According to r2SCAN, monoclinic Y2Ti4Ga3N3 (space group C2/c) has an Y-4d N(EF) per eV per Y atom of 0.60, a Ti-3d N(EF) per eV per Ti atom of 0.86, a Ga-4s N(EF) per eV per Ga atom of 0.045, a Ga-4p N(EF) per eV per Ga atom of 0.18 and a N-2p N(EF) per eV per N atom of 0.057.

According to r2SCAN, triclinic Ti4Ta2Nb5 (space group P-1) has a Ti-3d N(EF) per eV per Ti atom of 1.56, a Ta-5d N(EF) per eV per Ta atom of 0.97 and a Nb-4d N(EF) per eV per Nb atom of 1.10.

According to r2SCAN, Sr2InSn2 (space group C2/m) has a Sr-4d N(EF) per eV per Sr atom of 0.23, an In-5s N(EF) per eV per In atom of 0.064, an In-5p N(EF) per eV per In atom of 0.14, a Sn-5s N(EF) per eV per Sn atom of 0.026 and a Sn-5p N(EF) per eV per Sn atom of 0.26.

At the r2SCAN+rVV10 level, monoclinic BaLa5Sb6 (space group C2/m) shows a Ba-5d N(EF) per eV per Ba atom of 0.21, a La-5d N(EF) per eV per La atom of 0.17, a La-4f N(EF) per eV per La atom of 0.096, a Sb-5s N(EF) per eV per Sb atom of 0.002 and a Sb-5p N(EF) per eV per Sb atom of 0.67.

At the r2SCAN level, tetragonal Zr3Al2 (space group P4_2/mnm) shows a Zr-4d N(EF) per eV per Zr atom of 1.39 and an Al-3p N(EF) per eV per Al atom of 0.22.

According to r2SCAN, tetragonal Hf4PdZn3 (space group P4/mmm) has a Hf-5d N(EF) per eV per Hf atom of 0.75, a Pd-4d N(EF) per eV per Pd atom of 0.38 and a Zn-3d N(EF) per eV per Zn atom of 0.010.

According to r2SCAN, Ni2Pt (space group Immm) has a Ni-3d N(EF) per eV per Ni atom of 1.24 and a Pt-5d N(EF) per eV per Pt atom of 0.62.

At the r2SCAN level, SrAuO2 (space group Pmma) shows a Sr-4d N(EF) per eV per Sr atom of 0.011, an Au-5d N(EF) per eV per Au atom of 0.19 and an O-2p N(EF) per eV per O atom of 0.12.

According to r2SCAN, tetragonal LaRuAl5 (space group P4/mmm) has a La-5d N(EF) per eV per La atom of 0.42, a La-4f N(EF) per eV per La atom of 0.071, a Ru-4d N(EF) per eV per Ru atom of 0.51 and an Al-3p N(EF) per eV per Al atom of 0.22.

At the r2SCAN level, Ti3CrB4 (space group Pmmm) shows a Ti-3d N(EF) per eV per Ti atom of 0.48, a Cr-3d N(EF) per eV per Cr atom of 0.74 and a B-2p N(EF) per eV per B atom of 0.055.

According to r2SCAN, Ti6FeRu5 (space group Immm) has a Ti-3d N(EF) per eV per Ti atom of 0.23, a Fe-3d N(EF) per eV per Fe atom of 0.20 and a Ru-4d N(EF) per eV per Ru atom of 0.10.

At the r2SCAN level, tetragonal Ca2Pt4InSn3 (space group P-4m2) shows a Ca-3d N(EF) per eV per Ca atom of 0.39, a Pt-5d N(EF) per eV per Pt atom of 0.31, an In-5s N(EF) per eV per In atom of 0.053, an In-5p N(EF) per eV per In atom of 0.47, a Sn-5s N(EF) per eV per Sn atom of 0.051 and a Sn-5p N(EF) per eV per Sn atom of 0.48.

According to r2SCAN, LaYAu2Ga2 (space group P-3m1) has a La-5d N(EF) per eV per La atom of 0.75, a La-4f N(EF) per eV per La atom of 0.077, an Y-4d N(EF) per eV per Y atom of 0.47, an Au-5d N(EF) per eV per Au atom of 0.097, a Ga-4s N(EF) per eV per Ga atom of 0.014 and a Ga-4p N(EF) per eV per Ga atom of 0.46.

At the r2SCAN level, orthorhombic Y6Ag5In (space group Cmmm) shows an Y-4d N(EF) per eV per Y atom of 0.72, an Ag-4d N(EF) per eV per Ag atom of 0.049, an In-5s N(EF) per eV per In atom of 0.018 and an In-5p N(EF) per eV per In atom of 0.53.

According to r2SCAN, tetragonal CaMgPd2 (space group P4/mmm) has a Ca-3d N(EF) per eV per Ca atom of 0.23 and a Pd-4d N(EF) per eV per Pd atom of 0.13.

According to r2SCAN, rhombohedral Ca2RuAl3 (space group R-3m) has a Ca-3d N(EF) per eV per Ca atom of 0.39, a Ru-4d N(EF) per eV per Ru atom of 1.29 and an Al-3p N(EF) per eV per Al atom of 0.44.